Simulation summary

crystal, space group, system, functional, result
huanzalaite (MgWO4), -, "titanium-on-tungsten substitution, substitution level 1/8", RS-DDH, calculated energy separation between the highest filled and lowest empty states 2.947 eV; total spin magnetic moment of the cell 2 μB; maximum atom-resolved spin moment 0.826 μB
La2CoNiO6, "R-3, no. 148", -, DFT-HSE06, calculated energy separation between the highest filled and lowest empty states 0.000 eV; maximum atom-resolved spin moment 1.268 μB
Pb7SnS8, "P4/mmm, no. 123", "arsenic-on-sulfur substitution (site 3 of 4), substitution level 1/16", DFT-HSE06, calculated energy separation between the highest filled and lowest empty states 0.000 eV
Sn3Si13, "Pm, no. 6", "phosphorus-on-silicon substitution (site 4 of 13), substitution level 1/26", DFT-HSE06, calculated energy separation between the highest filled and lowest empty states 0.000 eV
alpha-Ga2O3, "R-3c, no. 167", "selenium-on-gallium substitution, substitution level 1/16", DFT-PBEsol, calculated energy separation between the highest filled and lowest empty states 0.590 eV
Ga5Al2As2Sb5, "P1, no. 1", "neutral gallium vacancy (site 2 of 5), 28-atom simulation cell", DFT-PBEsol, calculated energy separation between the highest filled and lowest empty states 0.000 eV
Cs2AgTlF6, Fm-3m, "Ga substituting for Tl, 1 in 4", DFT-HSE06, calculated energy separation between the highest filled and lowest empty states 2.306 eV
UCo, "I213, no. 199", -, BEEF-vdW, calculated energy separation between the highest filled and lowest empty states 0.000 eV
SnGe2Si7, "Imm2, no. 44", "neutral antisite silicon on the germanium sublattice (next to 2 Si and 2 Sn), 50-atom simulation cell", DFT-PBEsol, calculated energy separation between the highest filled and lowest empty states 0.077 eV
Li2VGeO5, "P4/nmm, no. 129", "magnesium-on-lithium substitution, x_Mg = 25%", HISS, calculated energy separation between the highest filled and lowest empty states 3.343 eV; total spin magnetic moment of the cell 3 μB; maximum atom-resolved spin moment 1.570 μB
In8PAs3Sb4, "Pm, no. 6", "neutral antisite arsenic on the antimony sublattice (site 4 of 4), 32-atom simulation cell", DFT-PBEsol, calculated energy separation between the highest filled and lowest empty states 0.000 eV
TiSi3O8, "P3, no. 143", "neutral interstitial silicon, 36-atom simulation cell", DD-RSH-CAM, calculated energy separation between the highest filled and lowest empty states 4.607 eV